Calculated properties

monoclinic InSe [C2/m]; PBE+D3 (remark: doubtful: it relaxed to a cell whose proportions differ from the given one's by over 8%); volume per atom: 28.0 Å3/atom
Nb2Ti2CN3 [Pmmm], biaxial ε_∥ = -1%, (100) plane; PET-OMAD-S (machine-learned potential); volume per atom: 10.0 Å3/atom